DFT results

tetragonal TiSiN (space group I41md, No. 109)
functional: DFT (PBE)
density of states N(E) averaged over approximately EF ± 0.2 eV: 0.632 states/eV per atom
spin polarisation in the vicinity of the Fermi level: 14.47 %
largest local magnetic moment (spin contribution): 0.414 μ_B